Cs6LaSc(AsO4)4 in C2/m / r²SCAN / volume 18.9 Å³/atom